Calculated properties

With r2SCAN+rVV10, we obtain for (Ba, W) co-doped monoclinic ZrO2 (P21/c) with 3.12% Ba and 3.12% W on the cation sites (stress-free, one quasi-random Zr30BaWO64 cell) a unit-cell angle β of 98.7 deg and a V per cation of 35.23 Å^3.